Computed values

At the GGA-PBE level, NaCrTe3 (Cmcm, No. 63) shows a net magnetic moment of 0.00 μB per atom.
According to GGA-PBE, Nb3In (Pm-3n) has a net magnetic moment of 0.00 μB per atom.
According to r²SCAN+D4, LaSI (P63mc) has a net magnetic moment of 0.00 μB per atom.
At the GGA-PBE level, Pr2O2Se (P-3m1) (remark: 4f moments left out) shows a net magnetic moment of 0.00 μB per atom.
According to GGA-PBE, Na3(BF4)I2 (P2_1, No. 4) has a net magnetic moment of 0.00 μB per atom.
According to r2SCAN meta-GGA, Al2CO (P-6m2) has a net magnetic moment of 0.00 μB per atom.
According to r2SCAN meta-GGA, Sc3Ni3AlSi2 (P-62m, No. 189) has a net magnetic moment of 0.00 μB per atom.
At the r2SCAN meta-GGA level, RbNaMgO2 (C2/c, No. 15) shows a net magnetic moment of 0.00 μB per atom.
At the r²SCAN+rVV10 level, HgPtO2 (C2/m, No. 12) shows a net magnetic moment of 0.00 μB per atom.
At the r2SCAN meta-GGA level, U2O3(AsO4)(PO4) (I-4m2, No. 119) shows a net magnetic moment of 0.00 μB per atom.
According to r²SCAN+rVV10, Rb2CoCrS4 (C2/m, No. 12) has a net magnetic moment of 0.00 μB per atom.
According to GGA-PBE, K2FeAlO4 (Pc, No. 7) has a net magnetic moment of 0.00 μB per atom.